According to r2SCAN, MgSnO3 (P21/m) (-2.4% uniaxial strain along [010]) has a calculated min. direct gap of 3.175 eV.
According to LDA, CoCu2 (C2/m) (lattice parameters set to IrCu2 values) has a DOS within ~0.2 eV of EF of 1.048 states/eV per atom, a spin polarisation of the electronic states near the Fermi level of -69.96 % and a maximum spin magnetic moment on a single atom of 1.563 μB.
At the MACE-MPA-0 (machine-learned potential) level, Sc3PdN (I4/mcm) (remark: without LO-TO splitting) shows a maximum zone-center phonon frequency (no LO-TO splitting) of 385 cm^-1.
According to EV93, BeAgAuSiS4 (I-4) has a calculated band-gap energy of 2.18 eV.
According to PET-OMat-S+D3(BJ) (machine-learned potential), Bi3SbSe2Te4 (R3m) has a lowest optical phonon frequency at Γ (imaginary shown as negative) of 19.59 cm^-1.
At the PBEsol level, CsAuZnTeSe (C2/m) shows a longitudinal wave velocity of the polycrystalline aggregate of 2.195 km/s, a transverse acoustic velocity vT in polycrystalline form of 1.117 km/s and a θD from the mean sound velocity of 118.7 K.
At the rVV10 level, ordered MgBr0.5I1.5 (Pm) (-3% strain applied along the [010] axis) shows a lowest optical phonon frequency at Γ (imaginary shown as negative) of 63.08 cm^-1.
According to HSE06, Hf2In2N (R-3m) has a calculated band-gap energy of 0.00 eV.
At the r²SCAN+SOC level, Ca4Ag3AuSb4 (Imm2) shows a mean atomic volume of 25.7 Å^3/atom.
At the HSE06 level, Sc4Bi2AsTe (Cmmm) (remark: without LO-TO splitting) shows a maximum zone-center phonon frequency (no LO-TO splitting) of 260 cm^-1.
At the r2SCAN level, AgCd2AlSe4 (I-42m) shows a mean atomic volume of 26.7 Å^3/atom.
At the PET-OMat-S (machine-learned potential) level, MnCr7 (I4/mmm) shows a stiffness matrix element C44 of 96.26 GPa, a Poisson's ratio (Voigt–Reuss–Hill average) of 0.241, a longitudinal wave velocity of the polycrystalline aggregate of 6.687 km/s, a transverse acoustic velocity vT in polycrystalline form of 3.904 km/s and a θD from the mean sound velocity of 571.0 K.
According to rVV10, TiZrTaS6 (P3m1) has a formation energy from the elements of -1.40 eV/atom.
At the rMS-RPBEl level, LuCu2 (Fd-3m) shows a DOS within ~0.2 eV of EF of 0.699 states/eV per atom.
At the LDA level, CaTlSeBr (R3m) shows a calculated min. direct gap of 2.274 eV.
At the PET-OMAD-S (machine-learned potential) level, Sr3Hg2Mg2P4 (P-3m1) shows a lowest optical phonon frequency at Γ (imaginary shown as negative) of 47.07 cm^-1.